Computed values

Task: estimate the HSE06@PBE result for SnSSe (Cm) ((001)-plane biaxial strain: +1.6%, cell clamped out of plane).
Answer: computed smallest direct gap 1.599 eV

Task: estimate the HSE03 result for MgAl2HfO6 (P-3m1).
Answer: computed smallest direct gap 3.640 eV